an O vacancy near the interface of SiO2 on the polar faces of GaN, 5.9 Å into the amorphous SiO2 from interface 2, the N face, (000-1), of GaN against SiO2, at a site bonded to 2 Si by TASK (remark: one site in one model; includes a wider rearrangement of the stack; not converged with the cell's size; the same calculation in HSE06 missed its lab check) -> (+2/0) charge transition level above the VBM of GaN 2.22 eV